r2SCAN+SOC gives Ti5Mo3 (space group Pmm2) a mean density of states in a window of roughly ±0.4 eV centred on EF of 1.346 states/eV per atom.
DFT-HSE06 predicts that Sr3Pt4Ga7 (space group P-1) has a mean density of states in a window of roughly ±0.4 eV centred on EF of 0.343 states/eV per atom.
BEEF-vdW predicts that Ba2Pd4GaSb3 (space group P-4m2) has a mean density of states in a window of roughly ±0.4 eV centred on EF of 0.552 states/eV per atom.
HSE12s gives L21 MnFe2Si a mean density of states in a window of roughly ±0.4 eV centred on EF of 0.590 states/eV per atom, a spin polarization P close to the Fermi level of -62.55 % and a maximum local spin moment of 3.307 Bohr magnetons.
r2SCAN+rVV10 predicts that Pb incorporated on the Sn sublattice in C15b MgCu4Sn (substitution level 1/4) has a mean density of states in a window of roughly ±0.4 eV centred on EF of 0.193 states/eV per atom.
DFT-HSE06 predicts that the neutral Mg self-interstitial in Mg2Au3Ag4 (space group C2/m) (36 atoms/cell) has a mean density of states in a window of roughly ±0.4 eV centred on EF of 0.229 states/eV per atom.
OFR2 predicts that In substituting for Al (next to 6 Al, 2 Ir and 5 Pd) in IrPd3Al4 (space group R3) (1 in 16) has a mean density of states in a window of roughly ±0.4 eV centred on EF of 0.383 states/eV per atom.
MS0 gives a neutral S vacancy (next to 1 Nb and 2 Sn) in NbMoSn2S8 (space group Pmm2) (24-atom cell) a mean density of states in a window of roughly ±0.4 eV centred on EF of 0.231 states/eV per atom.
DFT-r2SCAN gives a WCrB2(110) slab (space group I41md) (4.3 Å thick) a mean density of states in a window of roughly ±0.4 eV centred on EF of 0.523 states/eV per atom.
EV93 gives SrPbSi (space group Pnma) a mean density of states in a window of roughly ±0.4 eV centred on EF of 0.513 states/eV per atom.
HISS gives S incorporated on the N sublattice (site 3 of 4) in ordered Hf0.875Zr0.125N (space group P-1) (substitution level 1/16) a mean density of states in a window of roughly ±0.4 eV centred on EF of 0.254 states/eV per atom.
DFT-r2SCAN predicts that a neutral Pt vacancy (12-fold site) in Pt5TlAs (space group P4/mmm) (28 atoms/cell) has a mean density of states in a window of roughly ±0.4 eV centred on EF of 0.257 states/eV per atom.
DFT-r2SCAN gives Ba2Ag (space group P31m) a mean density of states in a window of roughly ±0.4 eV centred on EF of 1.090 states/eV per atom.
r2SCAN+D3(BJ) predicts that YLuLa6O2 (space group Pmma) has a mean density of states in a window of roughly ±0.4 eV centred on EF of 0.879 states/eV per atom.
DFT-PBEsol predicts that Ba2Ir3O9 (space group I23) has a mean density of states in a window of roughly ±0.4 eV centred on EF of 0.539 states/eV per atom.
DFT-HSE06 gives O incorporated on the N sublattice in V3Ga2N (space group P4132) (substitution level 1/4) a mean density of states in a window of roughly ±0.4 eV centred on EF of 0.440 states/eV per atom.
HSE12s gives a neutral La vacancy in LaPt3Sn (space group P4mm) (30-atom cell) a mean density of states in a window of roughly ±0.4 eV centred on EF of 0.340 states/eV per atom.
revTPSS predicts that a neutral Ti vacancy in ε-Ti2N (space group P42/mnm) (24 atoms/cell) has a mean density of states in a window of roughly ±0.4 eV centred on EF of 0.606 states/eV per atom.
mTASK predicts that Sb incorporated on the Mo sublattice in WC-type MoN (5.56% Sb substitution) has a mean density of states in a window of roughly ±0.4 eV centred on EF of 0.488 states/eV per atom.
mBEEF predicts that Mo incorporated on the Ti sublattice in 1T-TiSe2 (substitution level 1/9) has a mean density of states in a window of roughly ±0.4 eV centred on EF of 0.251 states/eV per atom, a spin polarization P close to the Fermi level of 30.52 %, a total spin magnetic moment of the cell of 2.303 Bohr magnetons and a maximum local spin moment of 1.809 Bohr magnetons.
DFT-PBEsol gives LiAg3Ru2O6 (space group C2/m) a mean density of states in a window of roughly ±0.4 eV centred on EF of 0.442 states/eV per atom, a spin polarization P close to the Fermi level of -34.85 % and a maximum local spin moment of 1.220 Bohr magnetons.
r2SCAN+D3(BJ) predicts that Sn incorporated on the Sb sublattice in Nb2CSb (space group R-3m) (substitution level 1/13) has a mean density of states in a window of roughly ±0.4 eV centred on EF of 0.616 states/eV per atom.
rMS-RPBEl predicts that IrAl2O6 (space group P42/mnm) has a mean density of states in a window of roughly ±0.4 eV centred on EF of 0.398 states/eV per atom.
DFT-PBEsol predicts that Ag substituting for In in TiAuIn2 (space group P4/mmm) (1 in 16) has a mean density of states in a window of roughly ±0.4 eV centred on EF of 0.585 states/eV per atom.
DFT-HSE06 predicts that Ni6Mn5Fe (space group C2/m) has a mean density of states in a window of roughly ±0.4 eV centred on EF of 0.305 states/eV per atom, a spin polarization P close to the Fermi level of -30.02 % and a maximum local spin moment of 3.770 Bohr magnetons.
r2SCAN+rVV10 gives W incorporated on the Co sublattice in Co3Si (space group P63/mmc) (substitution level 1/18) a mean density of states in a window of roughly ±0.4 eV centred on EF of 0.985 states/eV per atom.
r2SCAN+D4 gives famatinite Cu3SbS4 (space group I-42m) a mean density of states in a window of roughly ±0.4 eV centred on EF of 0.224 states/eV per atom.
DFT-HSE06 predicts that V4Co3Ru (space group Im-3m) has a mean density of states in a window of roughly ±0.4 eV centred on EF of 0.410 states/eV per atom, a spin polarization P close to the Fermi level of 70.45 % and a maximum local spin moment of 1.818 Bohr magnetons.
AM05 gives Ca2PdIn8 (space group P4/mmm) a mean density of states in a window of roughly ±0.4 eV centred on EF of 0.431 states/eV per atom.
HISS predicts that RhCo2Al4 (space group R-3m) has a mean density of states in a window of roughly ±0.4 eV centred on EF of 0.412 states/eV per atom.
N12 gives Y8Ni (space group P-62m) a mean density of states in a window of roughly ±0.4 eV centred on EF of 1.318 states/eV per atom.
WC predicts that PbO2 (space group Pnma) (remark: doubtful: the average over energy may be far from the value at the Fermi level itself, and can even change the other way) has a mean density of states in a window of roughly ±0.4 eV centred on EF of 0.564 states/eV per atom.